Q: What does r2SCAN+rVV10 give for Fm-3m HfN(100) on Im-3m Ta(100)?
A: The work of separation is 5.11 J/m², the shortest distance across is 2.14 Å and the contact potential is -1.73 eV.

Q: What does HSE06 + spin-orbit coupling give for Si0.53125Ge0.46875/Si0.90625Sn0.09375 on Si0.5Ge0.5(001)?
A: The electron barrier from the first layer into the second is -0.217 eV, the hole barrier from the first layer into the second is 0.101 eV, the computed first layer's gap is 0.955 eV and the computed second layer's gap is 0.839 eV.

Task: estimate the HSE06 + spin-orbit coupling result for the junction between InAlN (In fraction 0.3125) and AlGaN (Al fraction 0.875), strained to GaN (0001).
Answer: electron barrier from the first layer into the second 1.369 eV, computed first layer's gap 2.908 eV and computed second layer's gap 4.799 eV

Q: What does r2SCAN with hybrid band edges give for the Zr₀.₈Sc₀.₂O₁.₉/GaN heterojunction (remark: a learned potential made the glass)?
A: The hole barrier is 1.038 eV.

Q: What does a dielectric-dependent hybrid + spin-orbit coupling give for K0.5Ag0.5TaO3/Ba0.5Pb0.5Zr0.5Ge0.5O3 on PbSn0.75Ti0.25O3(001)?
A: The hole barrier from the first layer into the second is -0.242 eV, the computed first layer's gap is 3.562 eV and the computed second layer's gap is 4.459 eV.

Q: What does r2SCAN with HSE06 band edges give for the PtSi–Si(111) interface, with Te segregation (remark: this method failed its lab check)?
A: The electron barrier is 0.35 eV and the hole barrier is 0.77 eV.

Q: What does r2SCAN+rVV10 give for TiN(001) on an Al-terminated 211 MAX-structured V₂AlC(0001) substrate?
A: The work of separation is 1.51 J/m², the work of adhesion (at most twice the metal's surface energy) is 1.51 J/m², the contact angle is 99 degrees and the spacing is 2.38 Å.

Task: estimate the r2SCAN+rVV10 result for Zn(0001) on Zr-ended SrZrO3(101) (orthorhombic perovskite structure).
Answer: spacing 2.55 Å

Q: What does r2SCAN+rVV10 give for the hexagonal Ta₄AlC₃(0001)/cubic HfO₂(111) interface (remark: this method failed a lab check: work of separation)?
A: The work of separation is 1.69 J/m².

Q: What does r2SCAN+rVV10 give for F-43m InAs(110) on P42/mnm GeO2(110)?
A: The work of separation is 1.12 J/m², the shortest distance across is 2.17 Å and the interface dipole is -1.44 eV.

Q: What does r2SCAN+rVV10 give for the cubic Laves phase HfMo₂(111)/orthorhombic BaSi₂O₅(100) interface (remark: this method failed a lab check: work of separation)?
A: The work of separation is 1.25 J/m².

Task: estimate the r2SCAN+rVV10 with HSE06 band edges result for the orthorhombic Ag₃PS₄(010)/trigonal HfSe₂(0001) interface.
Answer: valence offset (film less substrate) -0.19 eV and conduction offset (film less substrate) 1.11 eV

Task: estimate the r2SCAN meta-GGA result for the Ir–Si(001) interface.
Answer: interface energy -1.72 J/m²

Task: estimate the r2SCAN+rVV10 result for monolayer GaSe on As(0001).
Answer: unrelaxed work of separation 0.276 J/m², spacing 3.164 Å, work function of the contact 4.405 eV and change of vacuum level on adding the sheet -0.180 eV

Q: What does r2SCAN+rVV10 give for bilayer ScAgP₂Se₆?
A: The normal stiffness is 42.2 GPa/nm, the shear stiffness is 15.8 GPa/nm and the gap between the layers' outermost nuclei is 3.223 Å.

Q: What does r2SCAN meta-GGA give for a Mo₃Co gate on HfSiO₄ (remark: a learned potential made the glass; this method failed a lab check: effective work function on HfO₂)?
A: The effective work function is 4.213 eV.

Q: What does r2SCAN+rVV10 give for the orthorhombic Si₂N₂O(010)/rhombohedral YOF(0001) interface?
A: The work of separation is 1.36 J/m², the shortest distance across is 1.66 Å and the interface dipole is 1.87 eV.

Q: What does r2SCAN+rVV10 give for the tetragonal VNi₃(001)/TiO₂(112) (I4₁/amd) interface (remark: this method failed a lab check: work of separation)?
A: The work of separation is 1.88 J/m².

Task: estimate the r2SCAN+rVV10 result for P-6m2 WN(0001) on I41/amd CaCrO4(100) (remark: this method failed a lab check: work of separation).
Answer: work of separation 2.56 J/m²

Q: What does r2SCAN+rVV10 give for In(101) on a fluorite-structured NiSi₂(111) substrate?
A: The work of separation is 1.38 J/m², the work of adhesion (at most twice the metal's surface energy) is 1.03 J/m², the contact angle is 0 degrees and the spacing is 2.29 Å.

Q: What does r2SCAN+rVV10 with HSE06 band edges give for the tetragonal CuInSe₂(101)/tetragonal Ba₂ZrO₄(110) interface?
A: The valence offset (film less substrate) is 1.78 eV and the conduction offset (film less substrate) is -2.09 eV.

Task: estimate the r2SCAN+rVV10 result for the corundum-type Mg₄Nb₂O₉(0001)/layered LiNbO₂(0001) interface.
Answer: work of separation 2.56 J/m², shortest distance across 1.97 Å and interface dipole 1.07 eV

Task: estimate the r2SCAN+rVV10 result for Pm-3m YbPd(110) on Fm-3m PbS(110) (remark: this method failed a lab check: work of separation).
Answer: work of separation 1.52 J/m²

Q: What does r2SCAN+rVV10 give for Rh(001) on a Ga₂O₃(100) (β-gallia type) substrate?
A: The spacing is 2.17 Å.